Task: estimate the r2SCAN result for a Br$_{\mathrm{O}}$ center in m-HfO$_2$ (on O bonded to 3 Hf at 2.08 Å on average, magnetization 0 μB per cell at charge +1 and 1 μB per cell at charge 0) (remark: such values missed their lab check).
Answer: relaxation energy in charge state +1, from the equilibrium geometry of charge state 0 0.81 eV, dimensionless Huang–Rhys coupling constant S for the defect relaxing in charge state +1 from its charge 0 geometry 20, effective vibrational energy ħΩ of the charge +1 state along the +1/0 configuration coordinate 32 meV and effective vibrational energy ħΩ of the charge 0 state along the +1/0 configuration coordinate 25 meV